crystal	symmetry	functional	mean atomic volume [Å³ per atom]
SrSnSeTe	Pmm2	GGA-PBEsol	32